{"compound": "TlBiTe2", "space_group": "R-3m", "method": "r²SCAN+rVV10", "volume [Å³/atom]": 34.7}